DFT results

The (100) surface of Cs2MoOF5 (I4mm) (9.7 Å film) was studied in PBEsol, where its IP equals 4.25 eV. Within r²SCAN+SOC, neutral interstitial Pt (Ptᵢ) in tetragonal Zr₄IrPt (P4/mcc) (calculated in a cell of 24 atoms) (remark: doubtful: the average over energy may be far from the value at the Fermi level itself, and can even change the other way) is found to have a N(E) within ~0.4 eV of EF of 0.954 states/eV per atom. A 2D slab of VSe₂ was studied in r²SCAN+rVV10, where its CBM depth below vacuum equals 5.32 eV. Within PBEsol, tetragonal UOSe (P4/nmm) is found to have an a-axis lattice constant of 3.812 angstrom and a c of 6.955 angstrom. Experimentally, it has a = 3.908 Å (PbFCl type). W substituting for Ni in Co3Ni (P63/mmc) (1 in 6) was studied in PBEsol, where its N(E) within ~0.4 eV of EF equals 0.978 states/eV per atom, its DOS spin polarization near EF equals -46.59 %, its total magnetic moment per cell equals 29.45 μB and its maximum spin magnetic moment on a single atom equals 1.684 μB. Within HSE12s, the (101̄0) face of hexagonal ScCoGe (P6̄2m) (16.5 Å slab) is found to have a N(E) within ~0.2 eV of EF of 0.342 states/eV per atom. Neutral interstitial N (Nᵢ) in tetragonal IrCu₂Al₃ (P4/mmm) (relative to the pure elements, supercell of 24 atoms) was studied in PBEsol, where its formation energy equals 0.63 eV. Within SOGGA11, monoclinic Zr₂Nb₂C₃ (C2/m) is found to have a N(E) within ~0.4 eV of EF of 0.338 states/eV per atom.